First-principles data

At the r2SCAN + SOC level, conduction electrons in LaBN2 (P-1) shows a Seebeck coefficient S at T = 600 K and doping concentration 1e+18 cm⁻³ of -679 uV/K, a Seebeck coefficient S at T = 600 K and doping concentration 1e+19 cm⁻³ of -480 uV/K, a Seebeck coefficient S at T = 600 K and doping concentration 1e+20 cm⁻³ of -285 uV/K and a Seebeck coefficient S at T = 600 K and doping concentration 1e+21 cm⁻³ of -103 uV/K.

According to HSE06 + SOC, holes in Mg2Cd3TeS4 (I-4m2) has a Seebeck coefficient S at T = 600 K and doping concentration 1e+18 cm⁻³ of 679 uV/K, a Seebeck coefficient S at T = 600 K and doping concentration 1e+19 cm⁻³ of 481 uV/K, a Seebeck coefficient S at T = 600 K and doping concentration 1e+20 cm⁻³ of 287 uV/K and a Seebeck coefficient S at T = 600 K and doping concentration 1e+21 cm⁻³ of 93 uV/K.

At the HSE06 + SOC level, p-type transport in CaB2S3O13 (P2_1/m) (remark: The holes are so heavy that they may hop rather than move in bands, which the calculation assumes) shows a Seebeck coefficient S at T = 600 K and doping concentration 1e+18 cm⁻³ of 814 uV/K, a Seebeck coefficient S at T = 600 K and doping concentration 1e+19 cm⁻³ of 615 uV/K, a Seebeck coefficient S at T = 600 K and doping concentration 1e+20 cm⁻³ of 417 uV/K and a Seebeck coefficient S at T = 600 K and doping concentration 1e+21 cm⁻³ of 221 uV/K.

According to HSE06 + SOC, p-type transport in R-Nb2O5 has a Seebeck coefficient S at T = 600 K and doping concentration 1e+18 cm⁻³ of 770 uV/K, a Seebeck coefficient S at T = 600 K and doping concentration 1e+19 cm⁻³ of 572 uV/K, a Seebeck coefficient S at T = 600 K and doping concentration 1e+20 cm⁻³ of 375 uV/K and a Seebeck coefficient S at T = 600 K and doping concentration 1e+21 cm⁻³ of 191 uV/K.